First-principles data

With ωB97M-V//ωB97X-D3(BJ), we obtain for the reactant complex of the gas-phase abstraction Ir(MeCp)(chd) + O → Ir(cyclo[CH2CHCHCHCHCH])(MeCp) + OH (triplet; chd: 1,3-cyclohexadiene) (remark: not checked against measurements) an enthalpy change from the free reactants at 298 K of -171.7 kJ/mol. With ωB97M-V//ωB97X-D3(BJ), we obtain for the product adduct in the gas-phase ligand-exchange reaction of MoH(O)2F with SiH4 to give MoH2(O)2 and SiH3F (2S+1 = 1) (remark: not checked against measurements) an enthalpy change from the free reactants at 298 K of -3.8 kJ/mol. With r²SCAN-D4//ωB97X-D3(BJ), we obtain for the product complex (PC) for the abstraction Ta(CH3O)5(g) + O(g) → Ta(CH3O)4(HCHO)(g) + OH(g) (triplet electronic state) (remark: not checked against measurements) an enthalpy change from the free reactants at 298 K of -199.5 kJ/mol. With r²SCAN-D4//ωB97X-D3(BJ), we obtain for the product complex of the gas-phase ligand exchange Ta(N(CH3)2)5 + Al(CH3)3 → Ta(N(CH3)2)4(CH3) + Al(N(CH3)2)(CH3)2 (2S+1 = 1) (remark: not checked against measurements) an enthalpy change from the free reactants at 298 K of -75.6 kJ/mol. With ωB97M-V//ωB97X-D3(BJ), we obtain for the product complex of the gas-phase abstraction Nb(CH3O)5 + O → Nb(CH3O)4(HCHO) + OH (triplet) (remark: not checked against measurements) an enthalpy change from the free reactants at 298 K of -135.2 kJ/mol. Calculations on the reactant complex of the gas-phase protolysis Ir(acac)(cod) + (CH3)2NNH2 → Ir(CH3N(CH3)NH)(cod) + Hacac (singlet; Hacac: acetylacetone (enol), acac: acetylacetonate, cod: 1,5-cyclooctadiene) with PW6B95-D3(BJ)//ωB97X-D3(BJ) (remark: not checked against measurements) yield an enthalpy change from the free reactants at 298 K of -17.2 kJ/mol. Calculations on the reactant complex of the gas-phase oxidative addition Ru(CO)4 + HBr → RuHBr(CO)4 (singlet) with ωB97M-V//ωB97X-D3(BJ) (remark: not checked against measurements) yield an enthalpy change from the free reactants at 298 K of -33.9 kJ/mol. Calculations on the reactant complex of the gas-phase reaction MoH2Cp2 + Si(CH3)(OSiH3)3 → MoH2(CH3)Cp + Si(OSiH3)3(cyclo[CHCHCHCHCH]) (singlet; second reactant: a molecular model of a methyl; surface modeled: a low-k organosilicate) with ωB97M-V//ωB97X-D3(BJ) (remark: not checked against measurements) yield an enthalpy change from the free reactants at 298 K of -29.5 kJ/mol.